1. InGaZnO4 (amorphous, quench rate = 3 K/ps), In atom (neighbours O at 2.16, 2.23, 2.26, 2.27 and 2.29 Å; H at 1.80 Å; nearest metal Ga at 3.17 Å; 1.8 Å from the defect) at an O vacancy holding one H (charge -1; as H on metal; the missing O was bonded to 3 In; nearest metals In at 1.6 Å, In at 2.1 Å, In at 2.2 Å, Ga at 2.9 Å and Ga at 3.5 Å): LAK on r2SCAN geometries (remark: such values missed their lab check, which had only other elements; a learned potential made the glass; metals trap two of the electrons, and in HSE06 such forms are almost never as stable as charge +1; the sign means little, as η is near 1) quadrupole coupling C_Q of ¹¹⁵In -169 MHz, field-gradient asymmetry η 0.95